Simulation summary

| compound | space group | method | remark | mean electronic dielectric constant ε∞ | directionally averaged long-wavelength refractive index |
|---|---|---|---|---|---|
| ZnSiPSb | Cc | DFT-PBEsol | doubtful | 14.36 | 3.789 |